Computed values

We ran PET-OMat-S (machine-learned potential) on RbVBr6 in F-43m and found that its ΔEf is -1.08 eV/atom.
We ran HSE06 on MgInAlSe4 in I-4 and found that its ΔEf is -1.02 eV/atom.
When AuBiAs in P2_13 is calculated with SOGGA, the ΔEf is -0.02 eV/atom.
When Na3GaTe4 in I-42m is calculated with r2SCAN, the ΔEf is -0.52 eV/atom.
We ran vdW-DF-cx on CoSnBr6 in R-3 (remark: doubtful: it includes the strain energy of another functional's geometry) and found that its ΔEf is -0.71 eV/atom.
When TiNiCo2 in P4/mmm is calculated with PBEsol, the ΔEf is -0.36 eV/atom.
We ran RPA@r2SCAN on WAlGe in I4mm and found that its ΔEf is -0.05 eV/atom.
When B5N4P in Imm2 is calculated with vdW-DF3-opt1 (remark: doubtful: it includes the strain energy of another functional's geometry), the ΔEf is -0.91 eV/atom.
We ran r2SCAN on CrCo3 in P6_3/mmc and found that its ΔEf is 0.29 eV/atom.
When Ta2Mo5 in R-3m is calculated with LDA (remark: doubtful: it includes the strain energy of another functional's geometry), the ΔEf is -0.13 eV/atom.
When Ti5Li3 in P4/mmm is calculated with HSE06, the ΔEf is 0.24 eV/atom.
We ran HSE06 on Rb2CdGeO4 in I-4 and found that its ΔEf is -1.63 eV/atom.
When LiSb3O4Br2 in Amm2 is calculated with PBEsol, the ΔEf is -1.38 eV/atom.
We ran r2SCAN on LuScRh2Te2 in P-4m2 and found that its ΔEf is -1.19 eV/atom.
When Ca2RuNbO6 in C2/m is calculated with PBEsol, the ΔEf is -2.53 eV/atom.
We ran PBEsol on ordered In0.5Ga0.5P0.5Sb0.5 in P3m1 and found that its ΔEf is -0.16 eV/atom.